First-principles data

Compound; Symmetry; Case; Theory; Formation energy [eV per atom]; measured
AlTa3N6; #11; -; r²SCAN; -1.09; -
Be26Si3P16; #21; -; r²SCAN; -0.24; -
Ag2Ta2Se5; #14; -; r2SCAN+rVV10; -0.63; -
YMnTe3; P2/m; -; HSE06+D3; -1.05; -
SnWO3; #1; -; r2SCAN+rVV10; -1.86; -
Sn4Sb3; #166; -; r2SCAN+rVV10; -0.01; -
La2MoO6; #165; -; r²SCAN; -3.05; -
RbBa5Fe5WO16; #186; -; r²SCAN; -2.38; -
vanadium phosphide (VP); #109; -; r²SCAN; -0.89; VP (P63/mmc): formation enthalpy -255.2 kJ/mol (298 K, relative to red phosphorus)
HgZnSe2; #72; -; r²SCAN; -0.49; -
Mn3Fe9O16; P2; -; r2SCAN+U; -1.77; -
Cm2ZrO5; #15; -; r²SCAN; -3.58; -
La3Ag3Al2; #25; -; r²SCAN; -0.39; -
Ti3CrC; #10; -; r²SCAN; -0.38; -
NaMo(PO4)F; #15; -; r²SCAN; -2.36; -
Cr2Ga3Si; C2; -; r²SCAN; -0.01; -
CuCdSbSe3; #198; -; r2SCAN+rVV10; -0.27; -
YCr; #221; -; r²SCAN; 0.07; -
FeCoSb2; #164; -; r²SCAN; 0.01; -
Ba2Ru2ZnSb4; #10; -; r²SCAN; -0.59; -
Sb8Se3S9; #2; -; r2SCAN+rVV10; -0.31; -
Rb3SeS2; #150; -; r2SCAN+rVV10; -1.10; -
Zr3O; #194; -; r²SCAN; -1.36; -
Ge2Si3Se5; #115; -; r2SCAN+rVV10; -0.29; -
SrNb; #57; -; r²SCAN; 0.12; -
LiTlRhMo2O3(PO4)3; P21/m; -; r2SCAN+U; -2.08; -
Rb3CoO2; #62; -; r²SCAN; -1.16; -
BaMnCrO6; #11; -; r2SCAN+U; -2.21; -
SnTeS4; #164; -; r2SCAN+rVV10; -0.21; -
Y2MoO7; #71; -; r2SCAN+rVV10; -2.60; -
Fe2RuAl3; #123; non-spin-polarized; r²SCAN; -0.27; -
BaNiTe3; #63; -; r²SCAN; -0.80; -